Simulation summary

Task: estimate the LDA+U result for SrSnTi₂O₆ (R3, No. 146) (same cell size and shape as SrSnHf₂O₆).
Answer: hole mass (harmonic mean over directions) 1.210 m_e